Y2CuO4 (Cmce), Zr substituting for Y, 1 in 8 | MACE-MPA-0 (machine-learned potential) | energy of substitution -0.7 eV
Al$_{3}$ZnNi$_{4}$(1 1 0) (P4/mmm, #123), thickness t = 6.1 Å | SG4 | N(E) within ~0.2 eV of E$_{F}$ 0.469 states/eV per atom
AuAg2Sn (I-4m2) | DFT-r2SCAN | V/N 19 Å³/atom
Al$_{2}$CuNiCo (P3m1, #156), neutral Co interstitial, cell size N$_{atoms}$ = 30 | DFT-PBEsol | N(E) within ~0.4 eV of E$_{F}$ 0.628 states/eV per atom
Zn$_{5}$MgS$_{5}$Se (R3m, #160), neutral Zn interstitial, 36-atom supercell, elemental reference states | DFT-PBEsol (remark: doubtful: it relaxed to a cell whose proportions differ from the given one's by over 8%) | defect formation energy 2.5 eV
LiCl$_{2}$(1 0 0) (P-1, #2), thickness t = 7.0 Å | DFT-PBEsol | average nearest-neighbor distance 2.262 Å | film thickness (nucleus to nucleus) 7.021 Å | minimum distance between any two atoms 2.097 Å
Mg2GaHg5Te8 (I-42m), far pair | AM05 | computed energy separation between the highest filled and lowest empty states 0.000 eV
AgCsF$_{3}$ (I4/mcm, #140), O incorporated on the F sublattice (5-fold site), 16.7% O doping | DFT-r2SCAN (remark: doubtful) | a 6.181 Å | c lattice constant 9.166 Å
Sc6IrAs2 (P-62m), (10-10) surface, 12.6 Å film | DFT-PBEsol | N(E) within ~0.2 eV of E$_{F}$ 1.174 states/eV per atom
RhNiSi2 (P4mm) | SOGGA | N(E) within ~0.4 eV of E$_{F}$ 0.393 states/eV per atom
AlIn$_{3}$P$_{3}$As (R3m, #160), Ge incorporated on the As sublattice (next to 4 In), 1 out of 6 | PET-MAD-S 1.6+D3(BJ) (machine-learned potential) | energy of substitution 1.5 eV
La$_{2}$CaP(11-20) (R-3m, #166), thickness t = 6.0 Å | DFT-PBEsol | N(E) within ~0.2 eV of E$_{F}$ 1.579 states/eV per atom
PtZnCaGe$_{2}$ (I-4m2, #119), Sc incorporated on the Ca sublattice, 1 out of 5 | DFT-r2SCAN | energy of substitution 0.3 eV
Y$_{4}$BS$_{3}$ (Cmmm, #65) | DFT-PBEsol | N(E) within ~0.4 eV of E$_{F}$ 0.304 states/eV per atom | G$_{VRH}$ 62.97 GPa | polycrystalline Young's modulus (Hill) 154.7 GPa | Γ-point frequency of the computational cell's topmost phonon branch 450.4 cm⁻¹ | ν (Hill average) 0.228 | polycrystalline longitudinal sound velocity 6.117 km/s
Ni$_{2}$GdO$_{4}$ (I4$_{1}$/a, #88), neutral antisite Ni on the Gd sublattice, cell size N$_{atoms}$ = 28 | DFT-PBEsol | N(E) within ~0.4 eV of E$_{F}$ 0.684 states/eV per atom | degree of spin polarisation around E$_{F}$ -29.78 % | M$_{tot}$ per cell 26.16 Bohr magnetons | largest on-site spin moment 6.880 Bohr magnetons
GaRuO$_{4}$, (001) slab, approximately 8 Å in thickness, {101}-oriented with respect to the parent tetragonal axes | DFT-r2SCAN (remark: doubtful) | E$_{vac}$ − E$_{F}$ 6.1 eV